Calculated properties

formula & symmetry & case & method & calculated band gap E_g [eV] \\
\hline
rubidium uranium oxide (Rb2UO4) & I4/mmm, no. 139 & (1 0 0) surface, 8.7 Å film & TASK & 1.74 \\
FeRh4Si2 & R-3m & - & PBEsol & 0.00 \\